Computed values

- SbB3N4 (space group P-43m, #215): PET-OMAD-S (machine-learned potential) (remark: without LO-TO splitting) highest-frequency Γ mode without LO–TO splitting 859 cm-1
- Zr4CN3 (space group Pm-3m, #221): PET-OMAD-S (machine-learned potential) (remark: without LO-TO splitting) highest-frequency Γ mode without LO–TO splitting 551 cm-1